Simulation summary

V$_{2}$C (divanadium carbide) (P-3m1) | DFT-r2SCAN | ε$_{1}$ at 633 nm 9.8 | Im(ε) at 633 nm 29
Ni5Zn2AlB2 (P4/mbm) | DFT-r2SCAN | ε$_{1}$ at 633 nm -5.1 | Im(ε) at 633 nm 13
Y$_{3}$Cu$_{4}$Au$_{2}$ (C2/m) | DFT-r2SCAN | ε$_{1}$ at 633 nm -13 | Im(ε) at 633 nm 9.2
Y8SbAs3Te4 (R-3m) | r2SCAN+rVV10 | ε$_{1}$ at 633 nm 6.1 | Im(ε) at 633 nm 4.4
Ba2GeSi2 (C2/m) | DFT-r2SCAN | ε$_{1}$ at 633 nm 3.3 | Im(ε) at 633 nm 13
VMo2Cr3 (Cmmm) | DFT-r2SCAN | ε$_{1}$ at 633 nm 11 | Im(ε) at 633 nm 37
AuGaTe$_{4}$ (C2/m) | r2SCAN+rVV10 | ε$_{1}$ at 633 nm -8.6 | Im(ε) at 633 nm 26
SrY$_{5}$Zn$_{6}$ (Cmmm) | DFT-r2SCAN | ε$_{1}$ at 633 nm 0.92 | Im(ε) at 633 nm 18
Mg$_{3}$Ni$_{2}$Al (Fd-3m) | DFT-r2SCAN | ε$_{1}$ at 633 nm -11 | Im(ε) at 633 nm 30
In$_{5}$Bi (R32) | DFT-r2SCAN | ε$_{1}$ at 633 nm -41 | Im(ε) at 633 nm 23
Sc$_{5}$Co$_{4}$Sn (P4/mmm) | DFT-r2SCAN | ε$_{1}$ at 633 nm 8.3 | Im(ε) at 633 nm 18
ZrZn$_{3}$ (P6$_{3}$/mmc) | DFT-r2SCAN | ε$_{1}$ at 633 nm -0.46 | Im(ε) at 633 nm 17
Y$_{4}$Zn$_{2}$In$_{5}$ (P2/m) | DFT-r2SCAN | ε$_{1}$ at 633 nm 0.44 | Im(ε) at 633 nm 19
B2 MnNi (Pm-3m) | DFT-r2SCAN | ε$_{1}$ at 633 nm -2.4 | Im(ε) at 633 nm 15
Sr$_{3}$Au$_{2}$Sb$_{2}$ (C2/m) | r2SCAN+rVV10 | ε$_{1}$ at 633 nm 5.7 | Im(ε) at 633 nm 7.1
Ti$_{3}$Nb$_{2}$Mo (P2$_{1}$/m) | DFT-r2SCAN | ε$_{1}$ at 633 nm -5.2 | Im(ε) at 633 nm 18